When the band of the C-C stretch of CH bonded to two C and Hf (the higher in wavenumber of 2 such; 2 modes per cell) at the reacting site before the step O-H* + O-Hf(C5H5)(NMe2)2* → (O)2Hf(C5H5)(NMe2)* + HNMe2 (earlier: HfCp(NMe2)3 binds at O-H and loses NMe2 as HNMe2) on amorphous SiO₂ slab bearing 4.1 OH per square nanometer of surface (1.5 nm² cell) is calculated with PBEsol (remark: one small patch, and a learned potential made the glass), the average length of the stretching bonds is 1.419 Å.

When a Zr-for-C substitution in 3C-SiC (neutral, Zr relaxed off the site, like an interstitial beside a vacancy) is calculated with PBEsol (remark: from a small supercell, whose images affect the defect strongly), the smallest eigenvalue of the on-site force-constant matrix of Zr is 14.1 eV/Å², the on-site force constant of Zr along the intermediate principal axis is 30.8 eV/Å² and the Zr self-force constant along the stiffest principal axis is 30.8 eV/Å².

When gaseous NbF2 (name: niobium difluoride) is calculated with ωB97M-V//ωB97X-D3(BJ), the Nb 5s character of the added electron's orbital in the geometry-optimised anion is 76 %, the Nb 4d character of the added electron's orbital in the geometry-optimised anion is 23 % and the root-mean-square (RMS) radius of the orbital occupied by the extra electron in the geometry-optimized anion is 2.4 Å.

When a Pca2_1 HfO₂ (111) slab in vacuum (8 cation layers) (polar axis c, bare) is calculated with r2SCAN+rVV10 (remark: not checked against measurements), the layer-averaged cation Bader charge (cation layer 1, numbered from the positive face of the polarisation) is 2.63 e, the layer-averaged cation Bader charge (cation layer 2, numbered from the positive face of the polarisation) is 2.66 e, the layer-averaged cation Bader charge (cation layer 3, numbered from the positive face of the polarisation) is 2.66 e, the layer-averaged cation Bader charge (cation layer 4, numbered from the positive face of the polarisation) is 2.66 e, the layer-averaged cation Bader charge (cation layer 5, numbered from the positive face of the polarisation) is 2.66 e and the layer-averaged cation Bader charge (cation layer 6, numbered from the positive face of the polarisation) is 2.66 e.

We ran rev-vdW-DF2 on the reaction C2H5* + O* → C2H4* + OH* on Ru(0001) and found that its C-H bond length in the transition state (breaking bond) is 1.42 Å, its H-O separation at the saddle point for the nascent bond is 1.35 Å, its absolute value of the transition-state imaginary frequency, frozen slab is 1477 1/cm, its transition-state net Bader charge of the adsorbate is -0.92 e and its ZPE correction to the forward barrier is -0.15 eV.

When CH2CO adsorbed on Mo(111) is calculated with RPBE//rev-vdW-DF2 (remark: the same calculation in rev-vdW-DF2 missed its lab check on binding energies), the harmonic Gibbs free energy of adsorption at 10 Pa and 200 °C is -0.57 eV, the harmonic Gibbs free energy of adsorption at 10 Pa and 300 °C is -0.30 eV and the harmonic Gibbs free energy of adsorption at 10 Pa and 400 °C is -0.04 eV.

We ran HSE06-D3//r2SCAN+rVV10 on XeF₂ adsorbed on the clean, buckled-dimer Ge(100)-p(2×2) surface (coverage 0.78 per nm², reacted: split into Xe (unbound) and 2 × F (on Ge), 2 Xe-F bonds opened) (remark: the same calculation in r2SCAN+rVV10 missed its lab check) and found that its energy of reactive adsorption from the gas phase, negative for exothermic adsorption is -6.26 eV.

We ran r2SCAN+rVV10 on the reaction Sc(NH3)2* + 3 F* → Sc vacancy + ScF3(NH3)2(g) at a top Sc atom (originally bonded to 5 F) on 5-coordinated surface site of ScF₃ (100) (1.62 nm² cell) (remark: not checked against measurements; a state may be metastable; the vacancy's form may be peculiar to r2SCAN+rVV10) and found that its E_des of the etch product is 5.27 eV.

When the gas-phase reaction MoF3Cl2 → MoF3Cl + Cl is calculated with r2SCAN-D4//PBE0-D3(BJ), the bond strength as the dissociation enthalpy at T = 298 K is 273.3 kJ mol⁻¹.

We ran CCSD(T)//ωB97X-D3(BJ) on the dissociative attachment of a free electron to InO(OH) (gas phase, products In(OH)⁻ and O) (remark: not checked against measurements) and found that its reaction threshold energy from thermochemistry at 0 K is 2.32 eV.

When wurtzite-type AlN with magnesium substituted on 16.7% and hafnium on 16.7% of the cation sites (stress-free, one quasi-random Al32Mg8Hf8N48 cell) is calculated with LDA, the c-axis longitudinal speed of sound under open-circuit conditions is 7.51 km/s.

When an O atom (neighbours Ga at 1.87 Å (which has 4 O), Ga at 1.91 Å (4 O), Zn at 2.03 Å (4 O), Zn at 2.24 Å (4 O); 2.66 Å from the defect) at an O vacancy holding one H (charge +1; as H on metal; the missing O was bonded to 2 Ga and 2 Zn; nearest metals Ga at 1.8 Å, Zn at 2.1 Å, Ga at 2.4 Å, Zn at 2.6 Å and Ga at 3.4 Å) in amorphous Ga-Zn-O with Ga:Zn = 2:1 is calculated with r2SCAN (remark: not checked against measurements; a learned potential made the glass; without the cell's charged background, about 0.2 eV higher per unit of positive charge; with the core hole its sign may differ), the initial-state chemical shift of the O 1s binding energy from its mean in the defect-free film is 0.90 eV and the O 1s BE shift (initial state only, same atom, defective minus pristine) is 0.74 eV.